Simulation summary

| Compound | Method | Remark | Result |
|---|---|---|---|
| F-43m SiGe(110) on P21/c SrNb2O6(010) | r2SCAN+rVV10 | - | work of separation (WoS) 1.10 J/m2; shortest nearest-neighbour distance across the interface 1.71 Å; dipole potential step across the interface 1.70 eV |
| Li(110)/ZrC(001) | r2SCAN+rVV10 | - | interfacial cleavage energy 1.60 J/m2; W_adh (upper limit 2 × metal surface energy) 1.10 J/m2; equilibrium contact angle 0 °; metal–substrate distance 1.94 Å |
| trigonal La2O2Se(0001) covered by cubic GaAs(111)B | r2SCAN+rVV10 | - | work of separation (WoS) 0.980 J/m2; shortest nearest-neighbour distance across the interface 1.82 Å; dipole potential step across the interface 0.965 eV |
| γ-Li3PO4(100) covered by monoclinic As2Te3(001) | r2SCAN+rVV10 | - | work of separation (WoS) 0.252 J/m2; shortest nearest-neighbour distance across the interface 2.90 Å; dipole potential step across the interface 0.212 eV |
| Ama2 Sr2GeSe4(010) on Fm-3m K2S(110) | r2SCAN+rVV10 | - | work of separation (WoS) 0.476 J/m2; shortest nearest-neighbour distance across the interface 2.79 Å; dipole potential step across the interface -0.161 eV |
| post-perovskite CaPtO3(010) covered by face-centered cubic Ag(110), coincidence cell 3 | r2SCAN+rVV10 | this method failed a lab check: work of separation | work of separation (WoS) 2.17 J/m2 |
| R-3m Ti5Al2C3(0001) on Pnma Pd3B(001) | r2SCAN+rVV10 | - | work of separation (WoS) 4.35 J/m2; shortest nearest-neighbour distance across the interface 2.34 Å; Φ(Ti5Al2C3) − Φ(Pd3B) -0.239 eV |
| P-4m2 AlGaAs2(112) [zincblende (110)] on F-43m ErNiSb(110) | r2SCAN+rVV10 | - | work of separation (WoS) 1.40 J/m2; shortest nearest-neighbour distance across the interface 2.37 Å; dipole potential step across the interface 0.904 eV |
| cubic LaAlO3(110) covered by tetragonal CuInS2(110) | r2SCAN+rVV10 | - | work of separation (WoS) 1.28 J/m2; shortest nearest-neighbour distance across the interface 2.26 Å; dipole potential step across the interface 0.748 eV |
| hexagonal BaAgSb(0001) covered by trigonal CaMg2Bi2(0001) | r2SCAN+rVV10 | - | work of separation (WoS) 1.05 J/m2; shortest nearest-neighbour distance across the interface 2.91 Å; dipole potential step across the interface 2.50 eV |
| Ru(0001)/Ca-terminated CaSnO3(010) | r2SCAN+rVV10 | this method failed a lab check: a work of adhesion's change between two substrates | interfacial cleavage energy 1.21 J/m2; W_adh (upper limit 2 × metal surface energy) 1.21 J/m2; equilibrium contact angle 129 ° |
| cubic SrF2(111) covered by rhombohedral BaGeF6(11-20) | r2SCAN+rVV10 | - | work of separation (WoS) 0.425 J/m2; shortest nearest-neighbour distance across the interface 2.52 Å; dipole potential step across the interface 0.333 eV |